r2SCAN+rVV10 run on α-In2Se3-type monolayer GaInSe3 (Se-Ga-Se-In-Se, bottom to top), polar phase with the 4-coordinated metal on the bottom, coherent switching at fixed cell from the state with the 4-fold metal below and 6-fold above, s: path length over all atoms (remark: not checked against measurements) finished: ΔE at s = 2.35 Å = 305.3 meV per 5-atom cell, ΔE at s = 2.73 Å = 386.0 meV per 5-atom cell, ΔE at s = 3.01 Å = 438.6 meV per 5-atom cell, ΔE at s = 3.46 Å = 469.8 meV per 5-atom cell, ΔE at s = 3.75 Å = 470.5 meV per 5-atom cell, ΔE at s = 4.13 Å = 464.0 meV per 5-atom cell